DFT results

* MnCoP (space group Pnma), -0.75% biaxial strain in the (001) plane: GGA-PBE density of states within about 0.4 eV of the Fermi level 0.499 states/eV per atom, spin polarisation near the Fermi level -19.25 %, largest spin moment on one atom 2.702 μB, energy relative to the unstrained cell 1.518 meV/atom, mean in-plane stress, positive in tension -2.671 GPa